First-principles data

When α-NaS (P6̄2m, no. 189) is calculated with PBE, the hole mass (harmonic mean over directions) is 1.058 m_e.